First-principles data

Calculations on alpha-WSi$_{2}$(001) (thickness t = 15.6 Å) with DFT (LDA) yield an average DOS within approximately ±0.2 eV of the Fermi level of 0.422 states/eV per atom.
Calculations on the (100) surface of NbP in I41md (10.0 Å film) with hybrid DFT (HSE06) (remark: doubtful: the step to a band edge, which was taken from another method's bands, may not hold here) yield a calculated smallest valence-to-conduction band gap at the same k-point of 0.275 eV.